1. rock-salt MgO, Al$_\text{Mg}$-Sc$_\text{Mg}$ pair, charge +1, spin 1/2, about C2v symmetry, nucleus: Mg with 6 O at 2.08 to 2.35 Å, 2.99 Å from the atom with the most spin, mean of 2 alike: PBEsol on HSE06 geometries (remark: the isotropic part lacks core polarization) isotropic part of the ²⁵Mg hyperfine tensor -9.70 MHz, axial component b of the ²⁵Mg hyperfine tensor (A$_{∥}$ = A$_{iso}$ + 2b) -0.33 MHz